Calculated properties

## Nb1 Se2 Te2 Y1 in P-6m2, no. 187, constrained to the InNbSe2Te2 lattice
r2SCAN+D3(BJ) results
calculated band gap: 0.00 eV

## NaZnHCl2 in Pmmm
DFT (LDA) results
electron effective mass: 0.73 electron masses

## Ni1 Ti1 in P4/nmm, no. 129, +1% (001) biaxial strain
optB86b-vdW results
density of states at the Fermi level: 1.206 states/eV per atom
mean Fermi velocity: 2.059 10⁵ m/s
energy relative to the unstrained cell: 1.772 meV/atom
mean in-plane stress, positive in tension: 2.087 GPa

## β-Ga2O3 in C2/m
DFT-PBEsol results
formation energy: -1.94 eV per atom
measured: formation enthalpy -261 kcal/mol (298 K)

## Fe2GaSi in P-6m2
MACE-MPA-0 (machine-learned potential) results
lowest optical phonon at the zone centre (negative if imaginary): 81.68 cm⁻¹

## Hf3 O8 W1 in Pmmm, no. 47
WC results
remark: doubtful
density of states within about 0.4 eV of the Fermi level: 0.392 states/eV per atom

## A-type Lu2O3 in P-3m1, -1.5% biaxial strain in the (0001) plane
PET-OMat-S (machine-learned potential) results
lowest optical phonon at the zone centre (negative if imaginary): 100.4 cm⁻¹

## cubic TiS2
DFT-PBE results
remark: without LO-TO splitting
highest zone-center phonon: 368 cm⁻¹